Simulation summary

CaMg$_{3}$Pt$_{2}$Ga$_{2}$ (space group #156) | PBEsol | shear modulus: 38 GPa | Young's modulus: 95 GPa